First-principles data

* baddeleyite-type hafnia, lanthanum-for-hafnium substitution (La_Hf): HSE06 total spin moment for q = 0 1 Bohr magnetons, total spin moment for q = -1 0 Bohr magnetons
* silicon-I, sulfur–silicon complex (S_Si–Siᵢ): HSE06 (remark: S_Si–Si_i(0) has rearranged away from the named sites) total spin moment for q = 0 0 Bohr magnetons